Calculations on Co on Hf's site in monoclinic HfO2 [P21/c] (charge +1, spin 1, about C1 symmetry, nucleus: Co with 6 O at 1.83 to 2.06 Å, part of the defect and with the most spin) with PBEsol on HSE06 geometries (remark: transition-metal guests' couplings missed their lab check; a lower, rearranged state exists; the ground state is unsure; another electronic state than HSE06's; the orbital term is left out, and may be large) yield a ⁵⁹Co Fermi contact coupling constant of -86.5 MHz and a b(⁵⁹Co) (defined by A$_∥$ = a + 2b) of -12.7 MHz.